Computed values

- Fe(0001) surface (space group R-3m), thickness t = 13.5 Å: DFT (r2SCAN) surface energy 3.0 J/m² [expt.: Fe (phase not stated): mean surface energy = 2.08 J/m² (at the melting point)]
- Ruddlesden–Popper NaLaTiO₄: hybrid DFT (HSE06) calculated band gap 4.3 eV